DFT results

Compound; Symmetry; Theory; ω_max (PBEsol phonons) [cm^-1]; Most negative phonon frequency (PBEsol, 0 if no imaginary modes) [cm^-1]; PBEsol frequency of the lowest zone-center optical mode (imaginary given as negative) [cm^-1]; PBEsol ruthenium phonon band center [cm^-1]; PBEsol rms displacement of Ru along one axis at 298 K [Å]; PBEsol rms displacement of Ru along one axis at 0 K [Å]
Ga1 Ho2 Ru1; #123; PBEsol, harmonic; 178; 0; 79; 124; 0.084; 0.0385